## Al4Rh2Mn [P4/mmm]
r2SCAN+rVV10 results
density of states within about 0.4 eV of the Fermi level: 0.368 states/eV per atom
largest spin moment on one atom: 3.251 μB

## Sn2InAu8 [C2/m]
HSE06 results
theoretical band gap: 0.0 eV

## Nb12Li7S24 [P-1]
PBEsol results
density: 4.351 g/cm³
mean distance to the nearest neighbour: 2.473 Å
lattice constant a: 5.752 Å
lattice constant b: 9.984 Å
lattice constant c: 13.26 Å
mean distance from the S site to its first shell of neighbours: 2.494 Å

## Bi3SbSe2Te4 [Pm], under biaxial strain of -2% in the (010) plane
HSE06+D3 results
theoretical band gap: 0.4 eV

## Sn2BAs [Cmcm]
PBEsol results
density of states within about 0.2 eV of the Fermi level: 0.436 states/eV per atom

## Gd4SnPTe2 [P2/m]
SevenNet-0 (machine-learned potential) results
shear modulus (Hill average): 27.13 GPa
Young's modulus (Hill average): 71.12 GPa
Poisson's ratio (Hill average): 0.311
longitudinal speed of sound in a polycrystal: 3.660 km/s
transverse speed of sound in a polycrystal: 1.917 km/s
elastic Debye temperature: 207.6 K

## HgZn3S3Te [R3m], -0.8% biaxial strain in the (0001) plane
N12 results
theoretical band gap: 0.0 eV

## chalcopyrite CuGaSe2 [I-42d], +1.6% biaxial strain in the (110) plane, other dimensions held
PBEsol results
energy relative to the unstrained cell: 5.391 meV/atom
mean in-plane stress, positive in tension: 2.468 GPa

## Ag3Cu2Mn3 [Immm]
r2SCAN results
formation energy: 0.1 eV/atom

## Co2Mn13 [C2/m]
PET-OMat-S (machine-learned potential) results
bulk modulus: 101 GPa

## UIr3B2 [P6/mmm], +1.5% uniaxial strain along [0001]
PBEsol results
lowest optical phonon at the zone centre (negative if imaginary): 71.21 cm⁻¹

## EuNi4Sb2 [R-3m]
HISS results
magnetic moment: 1.2 μB/atom

## MoV2O8 [C2]
LDA results
remark: doubtful: it includes the strain energy of another functional's geometry
energy relative to the Cmm2 order: -0.516 meV/atom

## Ru3GaC [Pm-3m]
HSE06 results
Poisson's ratio (Hill average): 0.264
longitudinal speed of sound in a polycrystal: 6.983 km/s
transverse speed of sound in a polycrystal: 3.955 km/s
elastic Debye temperature: 563.4 K

## Si2HCl5 [P21/c], +3.6% uniaxial strain along [001], other dimensions held
LDA results
hole mass (harmonic mean over directions): 3.342 m_e

## GaTi5 [Cmmm]
SOGGA11 results
formation energy: -0.2 eV/atom